{"formula": "SbSeI", "sg": "P63mc", "xc": "MS1", "CBM effective mass [mₑ]": 5.86}
{"formula": "Cd3HgS4", "sg": "R3m", "xc": "DFT-HSE06", "computed bandgap energy [eV]": 1.49}